Mg2MnSc2S6 (C2/m) was studied in r2SCAN, where its bulk modulus equals 67 GPa.